DFT results

[r²SCAN+rVV10] GeSi5 [P-3m1, no. 164]: lattice thermal conductivity along the a axis at room temperature from the Boltzmann transport equation with r2SCAN = 84.00 W m-1 K-1, b-axis κ_l at room temperature obtained by solving the BTE with the r²SCAN functional = 84.00 W m-1 K-1, lattice contribution to the c-axis thermal conductivity at room temperature from Boltzmann transport theory at the r2SCAN level = 41.65 W m-1 K-1, mean free path above which phonons carry half of the heat at room temperature (Boltzmann transport, r²SCAN) = 294.2 nm, κ_L (avg., isotopically pure, 300 K, r2SCAN-BTE) = 77.74 W m-1 K-1, four-phonon scattering fraction for heat-carrying modes at room temperature from the Boltzmann transport equation with r2SCAN = 7.0 %
[the Bethe-Salpeter equation (on r²SCAN's bands, from G0W0's gap), with any spin-orbit correction] KMg2ScS4 [P-3m1], gap: G0W0: first bright exciton energy with spin-orbit correction = 3.96 eV